Calculated properties

* MnSn2O2Cl2, Te substituting for Cl in a sheet, 1 in 10: HSE (remark: not the ground state) calculated E_gap (HOMO-LUMO) 0.544 eV, total magnetic moment per cell 24 μB, largest atomic spin magnetic moment 4.557 μB
* Ca8Mg2In (space group Imm2), (100) surface, 8.2 Å film: GGA-PBEsol surface energy per unit area 0.57 J m-2
* Ru₂CoNi₃Al₆ (space group P4mm), neutral Al-on-Ni antisite (next to 8 Al, 5 Ni and 1 Ru), pure-element reservoirs, 48-atom supercell: BEEF-vdW (remark: doubtful: it includes the strain energy of another functional's geometry) energy of formation 1.75 eV
* Mn₅Fe₇Co₂Ge₂ (space group Pm): r²SCAN ΔH_f -0.06 eV/atom
* theta-Al₂O₃, (100) surface, 5.7-Å-thick slab: DFT-LDA electron affinity (EA) 2.92 eV; vs measured: Al2O3 (amorphous): electron affinity = 3 eV
* NiCu₄ (space group I4/m), (110) surface, 7.9-Å-thick slab: DFT-LDA (remark: doubtful: it includes the strain energy of another functional's geometry) surface energy per unit area 2.25 J m-2
* La₂ZnO₄ (space group C2/m): r²SCAN0+SOC calculated maximum bandgap in the neighbourhood of the Fermi energy 5.624 eV, calculated E_gap (HOMO-LUMO) 5.624 eV
* Sc4RuPd3 (space group P4/mmm), (110) surface, 9.1 Å film: HSE work function φ 3.78 eV
* Sc5Si3 (space group P63/mcm), Lu substituting for Sc (15-fold site), 1 in 30: PET-OMAD-S (machine-learned potential) substitutional energy 0.21 eV
* CaAl₂B₂O₇ (space group R32), Sn-on-Al substitution, 1 in every 8 substituted: r²SCAN unit cell dimension a 4.802 angstrom, lattice parameter c 23.82 angstrom, average distance from the dopant site to its 4 nearest neighbors 2.055 angstrom, change in cell volume per atom 0.875 %
* LaNiCu₂ (space group P1̄), (001) surface, 18.0-Å-thick slab: HSE work function φ 3.69 eV
* CsRb₂Ag₃Sb₂ (space group R3̄m): HSE Hill shear modulus 8.57 GPa, modulus of elasticity (Hill average) 22.04 GPa, elastic modulus C11 28.27 GPa, elastic modulus C12 9.32 GPa, elastic modulus C13 12.04 GPa, elastic modulus C33 31.05 GPa
* Ca₂ZrPd₉ (space group P4/mmm), neutral Zr-on-Ca antisite, pure-element reservoirs, 24-atom supercell: OFR2 (remark: doubtful: it includes the strain energy of another functional's geometry) energy of formation -1.52 eV
* Mg₂Pd₅Ag₂Au₃ (space group C2/m): MS-PBEl density of states within about 0.4 eV of the Fermi energy 0.395 states/eV per atom
* PdCu₄Zn₅, (110)-oriented film, thickness ≈ 8 Å, Al substituted for the outermost Zn: HSE (remark: doubtful) density of states within about 0.2 eV of the Fermi energy 0.217 states/eV per atom
* delta′-Ti₂N, (101) surface, 3.7-Å-thick slab: DFT-LDA density of states within about 0.2 eV of the Fermi energy 1.383 states/eV per atom
* Hf₂ZnSi (space group P2₁/m), (110) surface, 8.9-Å-thick slab: r²SCAN+SOC (remark: doubtful: it includes the strain energy of another functional's geometry) surface energy per unit area 2.50 J m-2
* Zr7TiCo4 (space group P1), middle pair: HSE (remark: doubtful: it includes the strain energy of another functional's geometry) E_int of the pair (< 0 for attraction) -0.042 eV
* PdAl5 (space group I4/mcm), Sn substituting for Al (9-fold site), 1 in 40: BEEF-vdW substitutional energy 0.44 eV
* Y₂AlCo₂Ir (space group C2/m): r²SCAN density of states within about 0.4 eV of the Fermi energy 0.947 states/eV per atom, E_mix (ref. Y₂AlCo₃ and Y₂AlIr₃, both R3̄m) -26.28 meV/atom
* K₂H₂FeOF₅ (space group C2/c), Ca-on-K substitution, 1 in every 8 substituted: r²SCAN+rVV10 total magnetic moment per cell 19 μB, largest atomic spin magnetic moment 4.058 μB
* Cd3Zn2SSe4 (space group R3m): optPBE-vdW (remark: doubtful: it includes the strain energy of another functional's geometry) ΔH_f -0.65 eV/atom
* Ag₂WSe₄, Ta-on-W substitution in a sheet, 1 in every 4 substituted: BEEF-vdW work function φ 5.74 eV
* HfTiSe₄ (space group Imma), neutral F in an interstitial position, pure-element reservoirs, 24-atom supercell: optB88-vdW (remark: doubtful: it includes the strain energy of another functional's geometry) energy of formation -0.63 eV